Simulation summary

Compound  System  Theory  Remark  Result
S-substituted polar orthorhombic ZrO2 (Pca2_1) with S on 1.56% of the anion sites  no external stress, supercell composition Zr32O63S  LDA  not checked against measurements  cell length a 5.231 Å; unit-cell dimension along the b axis 5.034 Å; c-axis lattice constant 5.035 Å
wurtzite ZnS alloyed with Cd at 8.33% of the cation sites  fully relaxed Zn44Cd4S48 supercell, one special quasi-random structure  r²SCAN+rVV10  not checked against measurements  cell length a 3.819 Å; c-axis lattice constant 6.267 Å